Task: estimate the PBEsol result for Nb₂SiSb₃ (space group P-4m2).
Answer: electronic DOS in a window of about ±0.2 eV centered on the Fermi energy 0.347 states/eV per atom, polycrystalline shear modulus in the Voigt-Reuss-Hill approximation 61.36 GPa, Hill Young's modulus EH 158.5 GPa, elastic stiffness constant C11 172.1 GPa, elastic stiffness constant C12 126.5 GPa and elastic stiffness constant C13 73.74 GPa

Q: What does v2-sregTM give for cubic Nb₃Sn?
A: The electronic DOS in a window of about ±0.2 eV centered on the Fermi energy is 1.456 states/eV per atom.

Q: What does r²SCAN give for ZrNiCdAl (space group P-6m2) (on the lattice of ZrNiAuAl)?
A: The electronic DOS in a window of about ±0.2 eV centered on the Fermi energy is 0.401 states/eV per atom.

Task: estimate the LDA result for Ni₂CuIn (space group P4/mmm).
Answer: electronic DOS in a window of about ±0.2 eV centered on the Fermi energy 0.331 states/eV per atom and ⟨vF⟩ 4.599 10⁵ m/s

Task: estimate the LDA result for Cd₅SSe₂Te₂ (space group R3m).
Answer: electronic DOS in a window of about ±0.2 eV centered on the Fermi energy 0.248 states/eV per atom

Task: estimate the LDA result for Ti₃Ir₂NiGa₂Al (space group Amm2).
Answer: electronic DOS in a window of about ±0.2 eV centered on the Fermi energy 0.364 states/eV per atom

Q: What does r²SCAN give for hexagonal Co₃N?
A: The electronic DOS in a window of about ±0.2 eV centered on the Fermi energy is 0.934 states/eV per atom, the DOS spin polarization near EF is -68.93 % and the maximum local spin moment is 1.313 Bohr magnetons.

Task: estimate the rev-vdW-DF2 result for TaSi₂ (space group Cmcm).
Answer: electronic DOS in a window of about ±0.2 eV centered on the Fermi energy 0.418 states/eV per atom

Q: What does HSE06 give for La₂GaSn (space group Amm2) (keeping the Sr₂GaSn lattice)?
A: The electronic DOS in a window of about ±0.2 eV centered on the Fermi energy is 0.817 states/eV per atom and the ⟨vF⟩ is 2.962 10⁵ m/s.

Q: What does r²SCAN give for NbMo₂Si₆ (space group C222) (ε_biax = +1% in the (001) plane)?
A: The electronic DOS in a window of about ±0.2 eV centered on the Fermi energy is 0.264 states/eV per atom, the ΔE vs. the undeformed cell is 3.663 meV atom⁻¹ and the mean in-plane normal stress in the tension-positive convention is 4.156 GPa.

Q: What does HSE12s give for LaAuGa₂ (space group R-3m)?
A: The electronic DOS in a window of about ±0.2 eV centered on the Fermi energy is 0.392 states/eV per atom and the ⟨vF⟩ is 6.786 10⁵ m/s.

Q: What does MS0 give for HfAlC₂ (space group P4/mmm) (-2.4% [001] uniaxial strain)?
A: The electronic DOS in a window of about ±0.2 eV centered on the Fermi energy is 0.554 states/eV per atom, the ⟨vF⟩ is 4.756 10⁵ m/s, the ΔE vs. the undeformed cell is 5.695 meV atom⁻¹ and the axial stress under uniaxial loading (tensile positive) is -6.806 GPa.